Calculated properties

crystal & symmetry & lab value & method & remark & heat of formation [eV atom⁻¹] \\
\hline
FeB-type HfSi & Pnma & formation enthalpy = -0.737 eV/atom (298 K, listed as formation energy) & r2SCAN-L & doubtful: it includes the strain energy of another functional's geometry & -0.8 \\
GaIn3As2PSb & Pm, #6 & - & DFT (LDA) & - & -0.1 \\
TaWPd6 & Cmmm & - & WC & doubtful: it includes the strain energy of another functional's geometry & -0.3 \\
Mg3Cu2Zn & Cmmm, #65 & - & hybrid DFT (HSE06) & doubtful: it includes the strain energy of another functional's geometry & -0.1 \\
Ag2LaCu & F-43m & - & MACE-MPA-0 (machine-learned potential) & - & -0.1 \\
Ti2Pt2SnSi & P-4m2, #115 & - & PET-OMAD-S (machine-learned potential) & - & -0.9 \\
MgScCu2 & Fm-3m, #225 & - & revTPSS & - & -0.2 \\
ScSe & P63/mmc, #194 & - & rSCAN & - & -1.9 \\
BaLaPd2P2 & P-3m1, #164 & - & DFT (PBEsol) & - & -1.2 \\
Zn2HfO4 & C2/m & - & RPA@r2SCAN & - & -2.5 \\
Ga2Te3 & I41md, #109 & Ga2Te3 (F-43m): formation enthalpy = -193 kJ/mol (298 K, calorimetry) & DFT (r2SCAN) & - & -0.4 \\
MgZnCd2TeSe3 & Cm, #8 & - & DFT (PBEsol) & - & -0.7 \\
B6P & R-3m, #166 & formation enthalpy = -0.19204 eV/atom (298 K, from white phosphorus; uncertainty up to 25 kcal/mol; assumed Debye temperature used, vapour equilibrium) & DFT (PBEsol) & - & -0.3 \\
HfZrSnSe6 & P312, #149 & - & rVV10 & - & -0.9 \\
NiAlP & F-43m, #216 & - & RPA@r2SCAN & - & -0.5 \\
Pb2HgSn2S5 & R-3m, #166 & - & PET-OMat-S (machine-learned potential) & - & -0.4 \\